vdW-DF-cx predicts that monoclinic Li3Ag4Au4 in Cm has a DOS within ~0.4 eV of EF of 0.257 states/eV per atom.